DFT results

With DFT-LDA, we obtain for hexagonal wurtzite ZnO ((0001) film, εxx = εyy = +1%, lowest unconstrained switching pathway found, 48 f.u. switched) (remark: not checked against measurements) a transition-state energy for polarization switching, relative to the initial polar state of 64.1 meV per formula unit. Calculations on a free-standing 0.67 nm thick (111) film of Ta [Im-3m] (7 atomic layers, 300 K, current along [1-21]) with RPBE on rescaled r2SCAN geometries (remark: not checked against measurements; functionals differ widely on its moments) yield a ballistic conductance per unit width at E − EF = -0.2 eV of 6.01 G₀/nm, a ballistic conductance per unit width at E − EF = -0.1 eV of 6.39 G₀/nm, a ballistic conductance per unit width at E − EF = +0.1 eV of 6.33 G₀/nm and a ballistic conductance per unit width at E − EF = +0.2 eV of 4.94 G₀/nm.